Simulation summary

Sn₃(AsO₄)F₃ in R3 / hybrid DFT (HSE06) / calculated energy band gap 4.65 eV